First-principles data

HSE06 run on MgK2ZnH2F4 in I4/mmm (remark: doubtful: the cell and its end members may not have kept one structure) finished: energy of mixing from MgK2ZnF6 and MgK2ZnH6 in the Fm-3m structure = -32.90 meV/atom